Within r2SCAN, La$_{2}$Fe$_{2}$B$_{2}$C (space group C2/m) is found to have a single-crystal elastic constant C46 of 1.1 GPa.